Task: estimate the rigid-ion Morse (force field) result for Ba2SnTiO6 (space group Fm-3m) (at 5 GPa).
Answer: atomic volume 13 Å³ per atom

Task: estimate the PET-MAD-S 1.6 (machine-learned potential) result for CdZn4S5 (space group R3m) (+0.75% uniaxial strain along [0001]).
Answer: atomic volume 21 Å³ per atom

Task: estimate the DFT-LDA result for Ga3AlAs4 (space group P3m1) (+1.2% uniaxial strain along [0001]).
Answer: atomic volume 22 Å³ per atom

Task: estimate the DFT (PBEsol) result for K4AgAuSbAs (space group Cm).
Answer: atomic volume 31 Å³ per atom